First-principles data

Within MACE-MPA-0 (machine-learned potential), PdPtSi₂ [P2₁/m] ((1+1) SL) is found to have a bulk modulus of 164 GPa.